Calculated properties

Q: What does transition-state theory on HSE06-D3(BJ)//r2SCAN+rVV10 with a CCSD(T) cluster correction give for the etch step (*O)3Si(OH) + HF(g) + NH3(g) → (*O)3SiF + H2O(g) + NH3(g) (HF replacing OH, with NH3 as the proton's relay) on amorphous SiO2 with 1.4 free OH per nm² (at the Si that starts bonded to O at 1.62, O at 1.63, O at 1.65 and O at 1.66 Å, whose 1.62 Å bond breaks, 1.45 nm² cell) (remark: r2SCAN+rVV10 missed its lab check on barriers; a lower path may exist; one patch of a glass that a learned potential made; one site of one small amorphous model; the products lie above the transition state; the surface is metastable, as it has a lower form)?
A: The log10 of the elementary-step rate constant in s⁻¹ from the adsorbed state at T = 25 °C is 1.6, the log10 of the elementary-step rate constant in s⁻¹ from the adsorbed state at T = 250 °C is 6.7 and the log10 of the elementary-step rate constant in s⁻¹ from the adsorbed state at T = 600 °C is 9.5.

Task: estimate the transition-state theory on RPBE//r2SCAN+rVV10 result for the reaction N2H4(g) + H* → N2H3* + H2(g) (exchange with a surface group; the molecule's H atom bonds to the surface group's H atom, and the rest of the molecule stays on the surface) at a surface Al atom on hydrogen-covered AlN(0001) (three in four outer atoms covered by H, A = 1.00 nm²) (remark: not checked against measurements).
Answer: log10 surface reaction rate constant (s⁻¹, from the adsorbed state, 1100 °C) 11.6, log10 surface reaction rate constant (s⁻¹, from the adsorbed state, 1350 °C) 11.8 and log10 surface reaction rate constant (s⁻¹, from the adsorbed state, 1600 °C) 12.0

Q: What does transition-state theory on r2SCAN+rVV10 give for the reaction Cl* + H* → HCl(g) (recombinative desorption) at the two atoms of one dimer (Ga-Cl and As-H) on otherwise clean GaAs(001)-c(4×4)α (the dimer is the middle one of its block, 1.28 nm² cell) (remark: this method missed its lab check on barriers)?
A: The log10 k (k in s⁻¹) at 400 °C is 5.3, the log10 k (k in s⁻¹) at 550 °C is 6.7 and the log10 k (k in s⁻¹) at 700 °C is 7.7.

Q: What does transition-state theory on r2SCAN+rVV10 give for the reaction SiH2Cl* → SiH2* + Cl* (decomposition of an adsorbed fragment; the group's Cl moves to a surface Si atom that is three or more bonds from its site, and its Si atom bonds to a surface Si atom that is two bonds from its site) at the two atoms of one dimer (Si-SiH2Cl and Si-Cl) on otherwise uncovered Si0.5Ge0.5(001)-2×1, commensurate with the silicon lattice at −2.0% strain (2.36 nm² surface cell) (remark: this method missed its lab check on barriers; a state with two lone dangling bonds may have a lower, spin-polarized form; one random arrangement of the alloy; the reference surface relaxed to a lower form)?
A: The log10 k (k in s⁻¹) at 400 °C is 7.5, the log10 k (k in s⁻¹) at 600 °C is 8.5, the log10 k (k in s⁻¹) at 800 °C is 9.2 and the log10 k (k in s⁻¹) at 1000 °C is 9.6.

Task: estimate the transition-state theory on rev-vdW-DF2//r2SCAN+rVV10 result for the reaction H2O → OH* + H* (dissociative adsorption) on clean Al(111) (1.10 nm² surface cell) (remark: r2SCAN+rVV10 missed its lab check on barriers).
Answer: log10 k_ads→TS (k in s⁻¹) at 300 °C 8.2 and log10 k_ads→TS (k in s⁻¹) at 400 °C 8.8

Task: estimate the transition-state theory on rev-vdW-DF2//r2SCAN+rVV10 result for the reaction Ga(CH3)2* + H* → GaCH3* + CH4(g) (elimination from an adsorbed fragment; the group's CH3 leaves with the other site's H) at two bonded surface atoms (Ge-Ga(CH3)2 and Ge-H) on hydrogen-passivated germanium (110) surface outside the reaction site (1.36 nm² surface cell) (remark: not checked against measurements).
Answer: log10 k (k in s⁻¹) at 300 °C -1.2, log10 k (k in s⁻¹) at 400 °C 0.9 and log10 k (k in s⁻¹) at 500 °C 2.5

Task: estimate the transition-state theory on RPBE//r2SCAN+rVV10 result for the reaction AlMe2(OiPr) → AlMe(OiPr)* + Me* (dissociative adsorption) on bare (-111) surface of monoclinic ZrO2 (1.33 nm² supercell) (remark: r2SCAN+rVV10 missed its lab check on barriers).
Answer: log10 surface reaction rate constant (s⁻¹, from the adsorbed state, 100 °C) 1.5, log10 surface reaction rate constant (s⁻¹, from the adsorbed state, 200 °C) 3.8, log10 surface reaction rate constant (s⁻¹, from the adsorbed state, 300 °C) 5.4 and log10 surface reaction rate constant (s⁻¹, from the adsorbed state, 400 °C) 6.5

Task: estimate the transition-state theory on ωB97M-V//r2SCAN+rVV10 result for the reaction Te (adatom) + P (top layer) → Te (top layer) + P (adatom) (an adatom's exchange into the top layer) on clean GaP(110) (1.25 nm² cell) (remark: not checked against measurements).
Answer: log10 k (k in s⁻¹) at 400 °C 4.0, log10 k (k in s⁻¹) at 550 °C 5.6 and log10 k (k in s⁻¹) at 700 °C 6.8

Q: What does transition-state theory on RPBE//r2SCAN+rVV10 give for the reaction O-InMe2* → O-In(CH2)* + CH4 (hydrogen transfer between ligands; following O-H* + InMe3 → O-InMe2* + CH4; the grafted In is bonded to one O and one OH of the surface) on hydroxylated bixbyite In2O3(111), with 3.4 bridging OH per nm² (1.78 nm² cell) (remark: not checked against measurements; a spin crossing wasn't calculated; charge probably enters the slab's conduction band, so it's sensitive to the k-mesh and method; this method's largest rise lies between other states)?
A: The log10 k (k in s⁻¹) at 100 °C is -9.2, the log10 k (k in s⁻¹) at 200 °C is -4.5, the log10 k (k in s⁻¹) at 300 °C is -1.4 and the log10 k (k in s⁻¹) at 400 °C is 0.8.

Task: estimate the transition-state theory on HSE06-D3(BJ)//r2SCAN+rVV10 result for the reaction SiCl2* → SiCl* + Cl* (decomposition of an adsorbed fragment; the group's Cl moves to a surface Si atom that is bonded to its site) bridging neighbouring atoms of two dimers in one row (Si and Si) on otherwise clean Si(001)-2×1 (2.36 nm² cell) (remark: r2SCAN+rVV10 missed its lab check on barriers; a state with two lone dangling bonds may have a lower, spin-polarized form).
Answer: log10 k (k in s⁻¹) at 400 °C 8.2, log10 k (k in s⁻¹) at 600 °C 9.2, log10 k (k in s⁻¹) at 800 °C 9.8 and log10 k (k in s⁻¹) at 1000 °C 10.2

Q: What does transition-state theory on ωB97M-V//r2SCAN+rVV10 give for the reaction B(C2H5)3(g) → B(C2H5)2* + C2H5* (dissociative adsorption; B(C2H5)2 goes to the N atom and C2H5 to the Ga atom) at two top atoms that face each other across a trough (bare Ga and bare N) on clean GaN (10-10) facet (1.32 nm² surface cell) (remark: r2SCAN+rVV10 missed its lab check on barriers)?
A: The log10 k_ads→TS (k in s⁻¹) at 700 °C is 10.6, the log10 k_ads→TS (k in s⁻¹) at 900 °C is 11.1 and the log10 k_ads→TS (k in s⁻¹) at 1100 °C is 11.4.

Q: What does transition-state theory on rev-vdW-DF2//r2SCAN+rVV10 give for the reaction O-H* + Fe(iPr-amd)2 → O-Fe(iPr-amd)* + HiPr-amd (first ligand exchange; iPr-amd = N,N'-diisopropylacetamidinato) on hydroxylated α-Al2O3(0001) with 15.3 bridging OH/nm² (1.37 nm² surface cell) (remark: r2SCAN+rVV10 missed its lab check on barriers; crowded by its periodic images; the products lie above the transition state)?
A: The log10 k_ads→TS (k in s⁻¹) at 100 °C is 10.4, the log10 k_ads→TS (k in s⁻¹) at 200 °C is 10.9, the log10 k_ads→TS (k in s⁻¹) at 300 °C is 11.2 and the log10 k_ads→TS (k in s⁻¹) at 400 °C is 11.5.

Q: What does transition-state theory on rev-vdW-DF2//r2SCAN+rVV10 give for the reaction N-H* + Zr(OMe)4 → N-Zr(OMe)3* + MeOH (first ligand exchange) on β-Si3N4(0001) terminated with 6.0 NH2 and 6.0 NH groups per nm² (1.50 nm² supercell) (remark: r2SCAN+rVV10 missed its lab check on barriers; the products lie above the transition state)?
A: The log10 surface reaction rate constant (s⁻¹, from the adsorbed state, 100 °C) is 3.9, the log10 surface reaction rate constant (s⁻¹, from the adsorbed state, 200 °C) is 5.6, the log10 surface reaction rate constant (s⁻¹, from the adsorbed state, 300 °C) is 6.8 and the log10 surface reaction rate constant (s⁻¹, from the adsorbed state, 400 °C) is 7.6.

Task: estimate the transition-state theory on ωB97M-V//r2SCAN+rVV10 result for the reaction O-H* + O-HfCl3* → (O)2HfCl2* + HCl (later ligand exchange; following O-H* + HfCl4 → O-HfCl3* + HCl; the grafted Hf is bonded to one O and one OH of the surface) on amorphous HfO2 with 6.7 OH/nm² (1.19 nm² surface cell) (remark: r2SCAN+rVV10 missed its lab check on barriers; a higher saddle may lie on the way; may be largely strain; one patch of a glass that a learned potential made; the products lie above the transition state).
Answer: log10 k (k in s⁻¹) at 100 °C -0.8, log10 k (k in s⁻¹) at 200 °C 1.9, log10 k (k in s⁻¹) at 300 °C 3.7 and log10 k (k in s⁻¹) at 400 °C 4.9